## monoclinic ordered Hf2.5Zr0.5S (C2)
BEEF-vdW results
remark: doubtful: it includes the strain energy of another functional's geometry
enthalpy of formation: -0.6 eV atom⁻¹

## orthorhombic Ga6P4SbAs (C222)
vdW-DF-C09 results
enthalpy of formation: -0.3 eV atom⁻¹

## orthorhombic Sr-Au-Sn compound SrAuSn2 (Cmcm)
DFT-PBEsol results
enthalpy of formation: -0.6 eV atom⁻¹

## Mg5Zr4 (I4/mmm)
r2SCAN+D3(BJ) results
enthalpy of formation: 0.0 eV atom⁻¹

## monoclinic VMoSiGe3 (Cm)
DFT-r2SCAN results
enthalpy of formation: -0.2 eV atom⁻¹

## tetragonal Sr2HFBr2 (P-4m2)
DFT-r2SCAN results
enthalpy of formation: -2.6 eV atom⁻¹

## cubic SnHg3S4 (tin mercury sulfide) (P-43m)
DFT-r2SCAN results
enthalpy of formation: -0.2 eV atom⁻¹

## C10H10Cl4N2Zn (P21/c)
OFR2 results
remark: doubtful: it includes the strain energy of another functional's geometry
enthalpy of formation: -0.3 eV atom⁻¹

## L12 Cu3Au
SevenNet-0 (machine-learned potential) results
enthalpy of formation: 0.0 eV atom⁻¹
experimental value: formation enthalpy = -26.8 kJ/mol, or -0.0694 eV/atom (L12)

## cubic Cr-Mn-Pt compound CrMn2Pt (Fm-3m)
vdW-DF-C09 results
remark: doubtful: it includes the strain energy of another functional's geometry
enthalpy of formation: 0.1 eV atom⁻¹

## tetragonal Co5Al4Ge (cobalt aluminum germanide) (P4/mmm)
DFT-HSE06 results
remark: doubtful
enthalpy of formation: -0.4 eV atom⁻¹

## orthorhombic V-Cu compound VCu2 (Immm)
DFT-r2SCAN results
enthalpy of formation: 0.1 eV atom⁻¹

## rhombohedral LuInSe2 (lutetium indium selenide) (R3m)
vdW-DF results
remark: doubtful: it includes the strain energy of another functional's geometry
enthalpy of formation: -1.4 eV atom⁻¹

## Au2SnBi (P-6m2), P-6m2 order with 50% unlike pairs
DFT (LDA) results
remark: doubtful: it includes the strain energy of another functional's geometry
enthalpy of formation: -0.1 eV atom⁻¹

## trigonal ordered AgIn0.5Ga0.5O2 (P312)
WC results
enthalpy of formation: -1.2 eV atom⁻¹

## orthorhombic ordered BaCaZn0.5Cd0.5 (Amm2)
DFT-PBEsol results
enthalpy of formation: -0.1 eV atom⁻¹

## monoclinic Hf4SnSSe9 (Cm)
rev-vdW-DF2 results
enthalpy of formation: -1.1 eV atom⁻¹

## tetragonal GeZnO2 (P4mm)
rev-vdW-DF2 results
enthalpy of formation: -1.2 eV atom⁻¹

## La3Zn2N3P2 (I4/mmm)
DFT-r2SCAN results
enthalpy of formation: -1.0 eV atom⁻¹

## orthorhombic GaAlS3 (gallium aluminum sulfide) (Cmc21)
rev-vdW-DF2 results
enthalpy of formation: -1.0 eV atom⁻¹

## SrPt4As6 (C2/c)
DFT-PBEsol results
enthalpy of formation: -0.7 eV atom⁻¹

## trigonal Ru-Pt-Ni compound Ru6PtNi2 (P-3m1)
AM05 results
remark: doubtful: it includes the strain energy of another functional's geometry
enthalpy of formation: 0.1 eV atom⁻¹

## rhombohedral ordered Mg0.5Hg0.5Se0.75Te0.25 (R3m)
DFT-r2SCAN results
remark: doubtful: it includes the strain energy of another functional's geometry
enthalpy of formation: -0.8 eV atom⁻¹

## Ni2InSn2 (P3m1)
PET-OMat-S (machine-learned potential) results
enthalpy of formation: -0.1 eV atom⁻¹